r2SCAN run on hexagonal YRuP (P-62m) finished: density of states N(E) averaged over approximately E_F ± 0.4 eV = 0.302 states/eV per atom
r²SCAN+rVV10 run on Hf3Fe8Ga (Cm), neutral Fe vacancy (site 3 of 4), 36-atom cell finished: density of states N(E) averaged over approximately E_F ± 0.4 eV = 0.630 states/eV per atom, spin polarization ratio near the Fermi energy = -24.16 %, total spin magnetic moment of the cell = 44.68 Bohr magnetons, maximum local spin moment = 2.560 Bohr magnetons
r2SCAN run on orthorhombic Ta4W3Ir (Pmmm), substitutional Hf on the Ta site (Hf_Ta) (next to 8 W), dopant: Hf, 6.25% finished: density of states N(E) averaged over approximately E_F ± 0.4 eV = 0.515 states/eV per atom
r2SCAN run on HfTi5AlC3 (R3m), Nb substituting for Hf, 1 in 4 finished: density of states N(E) averaged over approximately E_F ± 0.4 eV = 0.476 states/eV per atom
r2SCAN run on rhombohedral ZnB2CrO6 (R-3), neutral Zn on the Cr site (Zn_Cr), supercell size: 40 atoms finished: density of states N(E) averaged over approximately E_F ± 0.4 eV = 0.241 states/eV per atom, spin polarization ratio near the Fermi energy = 82.73 %, total spin magnetic moment of the cell = 4 Bohr magnetons, maximum local spin moment = 1.714 Bohr magnetons
HISS run on Ta3MoS6Se2 (Imm2), Bi substituting for Ta (next to 4 S and 2 Se), 1 in 6 (remark: doubtful: the cells may differ in a second way, such as a distortion that only some of them made, so their differences needn't come from the stated change) finished: density of states N(E) averaged over approximately E_F ± 0.4 eV = 0.311 states/eV per atom
HSE06 run on monoclinic ZrFe10Si2 (C2/m), neutral N at an interstitial site (N_i), supercell size: 26 atoms finished: density of states N(E) averaged over approximately E_F ± 0.4 eV = 0.360 states/eV per atom, spin polarization ratio near the Fermi energy = -21.98 %, total spin magnetic moment of the cell = 52.89 Bohr magnetons, maximum local spin moment = 3.101 Bohr magnetons
PBEsol run on PtCu3 (Pm-3m), Hf substituting for Pt, 1 in 8 finished: density of states N(E) averaged over approximately E_F ± 0.4 eV = 0.412 states/eV per atom
PBEsol run on orthorhombic NaAuGe (Imm2), substitutional Zn on the Au site (Zn_Au), 1/8 substitution finished: density of states N(E) averaged over approximately E_F ± 0.4 eV = 0.248 states/eV per atom
r²SCAN+SOC run on trigonal Pd2In3 (P-3m1), substitutional Pb on the In site (Pb_In) (6-fold site), dopant: Pb, 3.7% finished: density of states N(E) averaged over approximately E_F ± 0.4 eV = 0.266 states/eV per atom
LDA run on trigonal Ta4SbS7 (P-3m1), two solute atoms far from each other finished: density of states N(E) averaged over approximately E_F ± 0.4 eV = 0.705 states/eV per atom
MS-PBEl run on antiperovskite La3AlN (Pm-3m), Ge substituting for Al, 1 in 8 finished: density of states N(E) averaged over approximately E_F ± 0.4 eV = 0.520 states/eV per atom
r2SCAN run on SrNi10Au2B6 (P1), far pair finished: density of states N(E) averaged over approximately E_F ± 0.4 eV = 0.439 states/eV per atom, pair interaction energy E_int (negative values indicate attraction) = 0.027 eV
PBEsol run on monoclinic Hf2ZrPdNiCuAl3 (Pm) finished: density of states N(E) averaged over approximately E_F ± 0.4 eV = 0.591 states/eV per atom, E_mix (ref. Zr3PdNiCuAl3 and Hf3PdNiCuAl3, both P-6) = -0.567 meV per atom
N12 run on tetragonal Ti4MoNi (P4/mmm), neutral Ni monovacancy (V_Ni), supercell size: 24 atoms finished: density of states N(E) averaged over approximately E_F ± 0.4 eV = 1.550 states/eV per atom
HSE06 run on cubic LaScAl2 (Fm-3m) finished: density of states N(E) averaged over approximately E_F ± 0.4 eV = 0.340 states/eV per atom
HSE06 run on ScCo2NiC (P4/mmm), neutral Co-on-Ni antisite, 30-atom cell finished: density of states N(E) averaged over approximately E_F ± 0.4 eV = 0.311 states/eV per atom
PBEsol run on monoclinic Zr4NiSi4 (C2/m), neutral Zr monovacancy (V_Zr) (next to 3 Ni, 6 Si and 5 Zr), supercell size: 27 atoms (remark: doubtful: the average over energy may be far from the value at the Fermi level itself, and can even change the other way) finished: density of states N(E) averaged over approximately E_F ± 0.4 eV = 0.490 states/eV per atom
HSE06 run on rhombohedral Ti2Mo3 (R-3m) finished: density of states N(E) averaged over approximately E_F ± 0.4 eV = 0.811 states/eV per atom
HSE06 run on orthorhombic ordered TaPtSi0.5Ge0.5 (Pmn2_1) finished: density of states N(E) averaged over approximately E_F ± 0.4 eV = 0.404 states/eV per atom, E_mix (ref. TaPtSi and TaPtGe, both Pnma) = 2.815 meV per atom
r²SCAN+SOC run on Sc2Rh3Ga (P-3m1), neutral Sc vacancy (site 1 of 3), 36-atom cell finished: density of states N(E) averaged over approximately E_F ± 0.4 eV = 0.303 states/eV per atom
PBEsol run on tetragonal MnFe2PtNi12 (I4/mmm), neutral N at an interstitial site (N_i), supercell size: 32 atoms finished: density of states N(E) averaged over approximately E_F ± 0.4 eV = 1.046 states/eV per atom, spin polarization ratio near the Fermi energy = -35.74 %, total spin magnetic moment of the cell = 30.15 Bohr magnetons, maximum local spin moment = 3.312 Bohr magnetons
HSE06 run on tetragonal Y2PtN2 (I4/mmm), substitutional O on the N site (O_N), 1/10 substitution finished: density of states N(E) averaged over approximately E_F ± 0.4 eV = 0.140 states/eV per atom
r²SCAN+SOC run on monoclinic Ti4Ge2SnPb (P2/m) finished: density of states N(E) averaged over approximately E_F ± 0.4 eV = 0.626 states/eV per atom